First-principles data

SrLaAg2P2 (P-3m1) / DFT (PBEsol) / elastic stiffness coefficient c33: 92.02 GPa / elastic stiffness coefficient c44: 37.98 GPa / VRH Poisson's ratio: 0.267 / v_L (polycrystal): 4.582 km s⁻¹ / shear sound speed (polycrystalline): 2.582 km s⁻¹ / Debye temperature from elastic constants: 304.5 K
tetragonal CaNRh (P42/mmc) / HISS / elastic stiffness coefficient c33: 90.63 GPa / elastic stiffness coefficient c44: 39.68 GPa / VRH Poisson's ratio: 0.284 / v_L (polycrystal): 5.957 km s⁻¹ / shear sound speed (polycrystalline): 3.270 km s⁻¹ / Debye temperature from elastic constants: 428.8 K
tetragonal AsCu4 (I4/m) / DFT (PBEsol) / elastic stiffness coefficient c33: 184.3 GPa / elastic stiffness coefficient c44: 51.76 GPa / VRH Poisson's ratio: 0.377 / v_L (polycrystal): 4.692 km s⁻¹ / shear sound speed (polycrystalline): 2.084 km s⁻¹ / Debye temperature from elastic constants: 303.3 K
tetragonal Al2Hg2Sr (I4/mmm) / DFT (PBEsol) / elastic stiffness coefficient c33: 88.97 GPa / elastic stiffness coefficient c44: 33.61 GPa / VRH Poisson's ratio: 0.304 / v_L (polycrystal): 3.568 km s⁻¹ / shear sound speed (polycrystalline): 1.894 km s⁻¹ / Debye temperature from elastic constants: 221.9 K